{"formula": "Ru(CO)4(a) → Ru(CO)3(a) + CO(a), RuAl(110), Al/Ru termination", "xc": "harmonic transition-state theory on RPBE//rev-vdW-DF2", "remark": "the barrier may be far too high, as the path may not begin at the reactant's lowest pose; it probably has a faster way to split; the saddle is mainly another motion than the bond's breaking; further bonds break past the saddle", "lg(k_rev/s⁻¹) at 300 °C, site-normalised, unit coverages": 10.8, "log10 of the reaction probability per gas-surface collision at 300 °C": 0.0}
{"formula": "ZnTe", "sg": "F-43m", "case": "interstitial H next to interstitial H, charge 0, nearly D2d symmetry, local vibrational mode: the 3rd highest of 4, mainly a rattling of the whole H2 molecule", "xc": "r2SCAN meta-GGA", "harmonic isotopic wavenumber shift for H → D substitution at both H sites of the defect [cm⁻¹]": -156.0, "harmonic H/D frequency ratio with both H atoms of the defect replaced by D": 1.407}
{"formula": "the reaction Ir(C2H4)2(Cp)* → Ir(C2H4)(Cp)* + C2H4* on Ir(111) precovered with 5.0 O per nm²", "case": "1.61 nm² cell", "xc": "r²SCAN+rVV10//rev-vdW-DF2", "remark": "the same calculation in rev-vdW-DF2 missed its lab check on clean surfaces' barriers; the clean surface's value is doubtful", "change in apparent activation energy relative to the clean surface, both measured from the gas phase [eV]": 0.13}
{"formula": "polar orthorhombic HfO2 (space group Pca2_1) with 3.12% of the cations replaced by Ba and 3.12% by Mo", "case": "unstressed, disorder represented by a single Hf30BaMoO64 quasirandom cell", "xc": "DFT (PBEsol)", "remark": "not checked against measurements", "lattice parameter a [Å]": 5.252, "b-axis lattice constant [Å]": 5.043, "c-axis lattice constant [Å]": 5.070}
{"formula": "VSi2", "sg": "P6222", "case": "interstitial S, most stable site, S next to 4 Si and 4 V, S taken from S2 gas", "xc": "RPBE on rescaled r²SCAN geometries", "remark": "not checked against measurements", "solution energy E_sol excluding zero-point energy [eV]": 4.83, "impurity solution energy after r2SCAN zero-point correction [eV]": 4.88}
{"formula": "Mo(PhMe)2 adsorbed on Mo(110) precovered with 9.1 NH per nm²", "case": "slab area 1.75 × 10⁻¹⁴ cm² per cell", "xc": "r²SCAN+rVV10//rev-vdW-DF2", "remark": "the same calculation in rev-vdW-DF2 missed its lab check on clean surfaces; the layer has a lower arrangement that the search missed", "binding energy to the surface (negative if bound) [eV]": -1.19, "adsorption energy relative to that on the clean surface (positive = destabilized) [eV]": 1.15}
{"formula": "SiO2 (amorphous, surface OH: 4.1 nm⁻²)", "case": "loss peak (mostly the O-H stretch of weakly hydrogen-bonded OH bonded to Si) in the infrared difference spectrum (after less before, reacting groups only, field normal to the surface, 20 cm-1 line width) of the step O-H* + O-MoCl4* → (O)2MoCl3* + HCl (earlier: MoCl5 binds at O-H and loses Cl as HCl), computational cell 1.5 nm² in area", "xc": "r²SCAN+rVV10", "remark": "such values missed their lab check in r2SCAN+rVV10; one small patch, and a learned potential made the glass; the product may have lower forms", "ω_harm [cm⁻¹]": 3745}
{"formula": "amorphous indium zinc oxide with an atomic In:Zn ratio of 1:3", "case": "O atom (bonded to 3 In and 1 Zn at 2.13 to 2.28 Å), non-defective cell, melt-quench realization 5", "xc": "r2SCAN meta-GGA", "remark": "such values missed their lab check; a learned potential made the glass", "C_Q(¹⁷O) [MHz]": -2.81, "electric-field-gradient (EFG) asymmetry η": 0.09}